DFT results

Q: What does r²SCAN molecular dynamics give for the recoil ejection of Si(CH3)2 from the surface of amorphous SiO2 with 4.1 Si-CH3 per nm² (Si(CH3)2 launched outward along the surface normal with 15.83 eV, all its atoms at one velocity, 2 Si-O surface bonds, Si 2.64 Å below the highest atom, 1.45 nm² cell at 0 K, single run, the outgoing fragment being the kicked atoms with any ligands still hanging on, minus any that broke away) (remark: a learned potential made the glass)?
A: The peak force opposing the fragment's departure is 5.97 eV/Å and the elevation gain of the outgoing fragment where the pull-back force peaks is 0.99 Å.

Task: estimate the r²SCAN molecular dynamics result for the recoil ejection of AlF from the surface of initially unterminated α-Al2O3(0001) carrying O-to-2 F replacements at 7.3 per nm² (single trajectory, E_recoil = 8.921 eV, AlF with its bridging ligands kicked collectively along the outward normal, 2 Al–O + 3 Al–F + 1 F–Al bonds to the surface, Al depth 1.30 Å below the top atom, cell area 1.37 nm², 0 K, leaving fragment = kicked atoms + ligands still attached − any lost) (remark: may be off, as the trajectory didn't conserve energy well).
Answer: peak force opposing the fragment's departure 5.38 eV/Å and elevation gain of the outgoing fragment where the pull-back force peaks 0.43 Å